First-principles data

formula; space group; theory; ω_max [1/cm]; maximum longitudinal phonon frequency at the Gamma point [1/cm]; first moment of the normalized phonon density of states [1/cm]; Debye temperature θD from the average phonon frequency [K]; largest phonon DOS gap [1/cm]; zero-point energy correction [meV per atom]
C6H16Br4Cu2N2; P21/c, No. 14; r2SCAN+rVV10; 3205; 3205; 1147; 2201; 1445; 213.4